{"formula": "gallium zinc oxide (amorphous, 5 Ga per 1 Zn)", "case": "Ga atom (bonded to 5 O; 3.22 Å from the defect) at an O vacancy (charge +2; the missing O was bonded to 3 Ga; nearest metals Ga at 1.7 Å, Ga at 2.4 Å, Ga at 2.7 Å, Ga at 2.9 Å and Ga at 3.2 Å)", "xc": "LAK on r2SCAN geometries", "remark": "such values missed their lab check; a learned potential made the glass", "⁷¹Ga C_Q [MHz]": 15.4}
{"formula": "InP", "sg": "#216", "case": "substitutional Ga on the P site at the In-core 30° Shockley partial, Burgers vector 1/6⟨112⟩, line along ⟨110⟩, glide plane (111), core structure: glide set, with its core atoms paired along the line, one defect per 16.7 Å of line", "xc": "r²SCAN", "shortest interatomic distance from Ga in the bulk crystal (charge state -1) [Å]": 2.56, "Löwdin atomic charge on Ga in the bulk (q = -1) [e]": -0.45, "Hirshfeld μ(Ga), bulk site, charge state -1 [Bohr magnetons]": 0.24}
{"formula": "Ni2Al3", "sg": "P-3m1", "case": "V migration by the vacancy mechanism, on Al's site, paired with a vacancy of Al", "xc": "r²SCAN", "remark": "not checked against measurements; an upper bound; activation energies built on it missed their lab check", "barrier to migration parallel to the (001) plane [eV]": 0.76, "upper bound on the 3D migration barrier [eV]": 1.02, "highest transition-state energy among the impurity hops, referenced to the ground-state impurity–vacancy complex [eV]": 0.51}
{"formula": "vacancy-compensated Lu-doped Pca2₁ HfO2, Lu on 6.25% of cation sites and vacancies on 1.56% of O sites", "case": "coherently strained (001) film, -2% biaxial, disorder represented by one Hf30Lu2O63 quasirandom cell, single ferroelectric domain, 1-axis long, 3-axis parallel to the fluorite-referenced polarization", "xc": "r2SCAN+rVV10", "remark": "not checked against measurements", "piezoelectric tensor component e33 [C/m²]": -0.76, "piezoelectric tensor component e31 [C/m²]": -0.68, "piezoelectric tensor component e32 [C/m²]": -1.40, "piezoelectric tensor component e15 [C/m²]": 0.01, "piezoelectric tensor component e24 [C/m²]": 0.75}
{"formula": "ordered Hf0.5Zr0.5O2", "sg": "#7", "case": "C_O-Al_Zr complex, polar orthorhombic phase, Hf and Zr in alternate (001) planes, charge 0, spin 1/2, on the O site with 1 Hf and 2 Zr at a mean 2.11 Å, about C1 symmetry, nucleus: O with 1 Zr at 2.03 Å and 2 Hf at 2.04 to 2.12 Å, 3.07 Å from the atom with the most spin", "xc": "DD-PBE0 on HSE06 geometries", "remark": "the sign means little, as η is near 1", "¹⁷O NQCC [MHz]": -0.62}
{"formula": "wurtzite AlN", "case": "Ge_Al-Ge_Al complex, charge +1, spin 1/2, about Cs symmetry, nucleus: Ge with 4 N at 1.94 to 2.20 Å, part of the defect and with the most spin", "xc": "DD-PBE0 on HSE06 geometries", "remark": "this charge is never the stable one", "⁷³Ge quadrupolar coupling constant [MHz]": 12.5, "N↑ − N↓ in the atom's Voronoi cell [electrons]": 0.297}
{"formula": "RuCp2 adsorbed on fluorinated α-Al2O3(1-102), with 8.2 terminal F and 8.2 bridging F per nm²", "case": "molecular adsorption, coverage 0.82 nm⁻²", "xc": "r2SCAN+rVV10", "remark": "the clean slab may have lower forms; the surface is metastable, as it has a lower form; a bond of the surface opens", "surface deformation energy [eV]": 3.15, "adsorbate preparation energy [eV]": 0.47, "adsorbate-surface interaction energy E_int at the adsorbed geometry [eV]": -5.99, "adsorption energy contribution from nonlocal vdW correlation [eV]": -0.54}
{"formula": "ordered GeSe0.25S0.75", "sg": "#2", "case": "Cd_Ge, ordered alloy, Wyckoff site 2i with 3 S neighbors at an average distance of 2.44 Å, chemical potentials of the pure elements", "xc": "rev-vdW-DF2 with HSE06 band edges", "remark": "not checked against measurements", "defect formation enthalpy with the Fermi energy at midgap [eV]": 0.07, "lowest-formation-energy charge state at midgap [e]": 0.00}
{"formula": "titanium interstitial (Ti_i) in the vicinity of the Si(001)–SiO2 interface (structural model 2)", "case": "1.0 Å into the Si from interface 1, bonded to 3 O + 1 Si at charge +2, bonded to 3 O + 1 Si at charge -1, Fermi level at the VBM of Si, against hcp Ti", "xc": "HSE06", "remark": "one site in one model; a hybrid's energy for a metal is a doubtful reference; not checked against measurements", "E_f (q = +1) [eV]": -0.92, "E_f (q = 0) [eV]": 0.01, "E_f (q = -1) [eV]": 0.75}
{"formula": "monoclinic ZrO2", "sg": "P21/c", "case": "Nb on Zr's site next to Sc on Zr's site, charge -1, spin 1/2, about C1 symmetry, nucleus: Zr with 7 O at 2.04 to 2.29 Å, 3.41 Å from the atom with the most spin", "xc": "HSE06", "N↑ − N↓ in the atom's Voronoi cell [electrons]": 0.009, "local s-channel spin population (PAW-sphere projection) [electrons]": 0.003, "atomic d spin population ρ_d (PAW sphere) [electrons]": 0.006}
{"formula": "reaction H2* → 2 H* on Si-terminated PtSi(011) (axes b < a < c) precovered with 6.3 Cl per nm²", "case": "periodic surface cell of 1.58 square nanometres", "xc": "RPBE//rev-vdW-DF2", "remark": "not checked against measurements; the surface itself rearranges", "ΔE_r (each adsorbed species calculated separately) [eV]": 0.22}
{"formula": "CH2CHCCH adsorbed on Rh(100)", "xc": "detailed balance with unit sticking on optB88-vdW//rev-vdW-DF2", "remark": "the same calculation in rev-vdW-DF2 missed its lab check on binding energies", "common logarithm of the desorption rate coefficient k_des in s⁻¹ at 200 °C": -22.6, "common logarithm of the desorption rate coefficient k_des in s⁻¹ at 300 °C": -15.3, "common logarithm of the desorption rate coefficient k_des in s⁻¹ at 400 °C": -10.2}
{"formula": "CH-substituted 1T-SnSe2 single layer, CH on the Se sublattice, free-standing", "xc": "r2SCAN+rVV10 with spin–orbit coupling", "remark": "one charge is never the lowest in HSE06 (negative U); such values missed their lab check", "donor level (0/1+) above E_v [eV]": 0.47, "donor level (0/1+) below E_c [eV]": 0.60, "defect level ε(+1/0) with respect to the vacuum level [eV]": -5.82, "acceptor level (1-/0) above E_v [eV]": 0.37, "acceptor level (1-/0) below E_c [eV]": 0.71, "defect level ε(0/-1) with respect to the vacuum level [eV]": -5.92}
{"formula": "reaction Ru(C2H5)Cp(CO)2* → Ru(C2H5)(CO)2* + (Cp)* on Ru(0001) precovered with 3.8 NH per nm²", "case": "periodic surface cell of 1.59 square nanometres", "xc": "harmonic transition-state theory on RPBE//rev-vdW-DF2", "remark": "DFT didn't follow the whole path; may be too fast, as any rise to the separated fragments isn't counted; the reactant is unbound in this method, so this means little", "log10 k_f(200 °C) in s⁻¹": 6.7, "log10 k_f(300 °C) in s⁻¹": 7.8, "log10 k_f(400 °C) in s⁻¹": 8.6}
{"formula": "MoSi2", "sg": "#139", "case": "Be_i", "xc": "r²SCAN", "remark": "not checked against measurements; may not be converged with the cell's size", "E_sol(Be) vs. bulk Be [eV]": 1.99}
{"formula": "α-GaN", "case": "Zn_Ga-Fe_Ga complex, ground-state structure at each charge state q", "xc": "HSE06", "remark": "not checked against measurements", "relaxation volume ΔV_rel of the -1 charge state, Fermi energy at the valence band edge [Å³]": 2.9, "relaxation volume in charge state -1 with the Fermi level at the conduction band minimum [Å³]": -3.2, "biaxial strain coefficient of the formation energy ((001) plane, tensile strain positive) in charge state -1, Fermi energy at the valence-band maximum [meV/%]": -40, "rate of change of formation energy with axial tensile strain, stress applied along [100] only, charge -1, electron chemical potential at the valence band maximum [meV/%]": -14}